{"compound": "Cd2ZnS3", "space_group": "Cm", "method": "GGA-PBEsol", "theoretical Eg [eV]": 1.22}
{"compound": "Nb2W3Mo4", "space_group": "#164", "system": "(10-10) surface, thickness t = 7.7 Å", "method": "GGA-PBEsol", "specific surface energy [J/m²]": 3.47}
{"compound": "YTi2Co2", "space_group": "#139", "method": "r²SCAN", "unit-cell edge length a [angstrom]": 4.136, "c lattice constant [angstrom]": 9.781}
{"compound": "YIr2GaSi", "space_group": "P4/nmm", "system": "(100) surface, 10.2 Å film", "method": "PET-OMat-S (machine-learned potential)", "specific surface energy [J/m²]": 1.54}
{"compound": "YSc2ZrSb2", "space_group": "#107", "system": "neutral Zr-site vacancy (V_Zr), 30-atom cell, chemical potentials of the pure elements", "method": "r²SCAN", "formation energy [eV]": 1.64}
{"compound": "Y8Sb3PTe4", "space_group": "R-3m", "system": "neutral Sb vacancy, 32-atom cell", "method": "LDA", "average DOS within approximately ±0.4 eV of the Fermi level [states/eV per atom]": 0.466}
{"compound": "Ga3AlP2Sb2", "space_group": "P3m1", "system": "(11-20) surface, 4.1 Å film", "method": "GGA-PBEsol", "specific surface energy [J/m²]": 0.45}
{"compound": "Y6AlTe2", "space_group": "#189", "system": "(10-10) surface, thickness t = 14.2 Å", "method": "GGA-PBEsol", "average DOS within approximately ±0.2 eV of the Fermi level [states/eV per atom]": 1.312}
{"compound": "HfZrTi2N4", "space_group": "#166", "system": "substitutional O on the N site (O_N) (next to 3 Hf and 3 Ti), O doping level: 25%", "method": "MVS", "average DOS within approximately ±0.4 eV of the Fermi level [states/eV per atom]": 0.393}
{"compound": "In4GaP4As", "space_group": "I-4m2", "system": "neutral As-on-In antisite (next to 4 P), 30-atom cell", "method": "DD-RSH-CAM", "theoretical largest Eg near the Fermi energy [eV]": 0.618, "theoretical HOMO-LUMO energy gap ΔEHL [eV]": 0.618}
{"compound": "Pt5SSe5Te4", "space_group": "P3m1", "system": "Bi substituting for Se (site 2 of 5), 1 in 15", "method": "r2SCAN+D3(BJ)", "ΔE_sub [eV]": -0.02}
{"compound": "CoPtAl6", "space_group": "#8", "method": "LDA", "theoretical Eg [eV]": 0.00}
{"compound": "La3Se4", "space_group": "I-43d", "system": "Ba substituting for La, 1 in 12", "method": "r2SCAN+SOC", "ΔE_sub [eV]": -0.30}
{"compound": "Sr2MgPt2Sn3", "space_group": "Cm", "system": "(010) surface, 11.1 Å film", "method": "r²SCAN", "⟨dNN⟩ [angstrom]": 2.807, "film thickness t from the outermost nuclear positions [angstrom]": 9.354, "closest atom–atom distance [angstrom]": 2.632}
{"compound": "titanium monosulphide (TiS)", "space_group": "#187", "system": "substitutional Cl on the S site (Cl_S), 1 in every 27 substituted", "method": "r²SCAN", "unit-cell edge length a [angstrom]": 3.268, "c lattice constant [angstrom]": 3.212, "average bond length at the dopant site (6 nearest neighbors) [angstrom]": 2.524, "ΔV_atom/V_atom [%]": 0.153}
{"compound": "PtSbAs", "space_group": "#14", "system": "(010) surface, thickness t = 9.4 Å", "method": "HSE", "average DOS within approximately ±0.2 eV of the Fermi level [states/eV per atom]": 0.329}